{"formula": "orthorhombic ordered Si₀.₅Ge₀.₅", "sg": "Pmma", "measured": "Si0.5Ge0.5 (alloy, amorphous): optical gap = 1.45 eV (film, hydrogenated a-Si,Ge:H, about 50 at.% Ge, glow discharge, Tauc plot)", "xc": "HSE06 hybrid DFT", "theoretical band gap [eV]": 0.93}
{"formula": "Sn3As2", "sg": "Pn-3m", "case": "on the lattice of Zn3As2", "xc": "DFT-LDA", "density of states within about 0.2 eV of the Fermi level [states/eV per atom]": 0.305}
{"formula": "B2 HfCo", "sg": "Pm-3m", "xc": "SevenNet-0 (machine-learned potential)", "remark": "without LO-TO splitting", "highest zone-center phonon frequency [cm-1]": 82}
{"formula": "cubic HfTa₃C₄", "sg": "Pm3̄m", "xc": "SevenNet-0 (machine-learned potential)", "shear modulus (Hill average) [GPa]": 137.1, "Young's modulus (Hill average) [GPa]": 359.6, "elastic constant C11 [GPa]": 614.5, "elastic constant C12 [GPa]": 169.0, "elastic constant C44 [GPa]": 98.00, "Poisson's ratio (Hill average)": 0.311}
{"formula": "orthorhombic PbBeSSe", "sg": "Pmm2", "xc": "DFT (PBEsol)", "formation energy [eV/atom]": -0.36}
{"formula": "rhombohedral LiRuF₆", "sg": "R3̄", "xc": "DFT (PBE)", "volume [Å³/atom]": 13.8}
{"formula": "tetragonal IrCo₂Al", "sg": "P4/mmm", "xc": "DFT (PBEsol)", "Drude plasma energy (along c) [eV]": 3.987, "resistivity times mean free path, ρλ (mean over directions) [10⁻¹⁶ Ω m²]": 6.931, "resistivity times mean free path, ρλ (in the basal plane) [10⁻¹⁶ Ω m²]": 5.982, "resistivity times mean free path, ρλ (along c) [10⁻¹⁶ Ω m²]": 10.15, "Poisson's ratio (Hill average)": 0.284, "longitudinal speed of sound in a polycrystal [km/s]": 5.850}
{"formula": "trigonal SbTaS₄", "sg": "P3m1", "xc": "PBE+D3(BJ)", "volume [Å³/atom]": 20.8}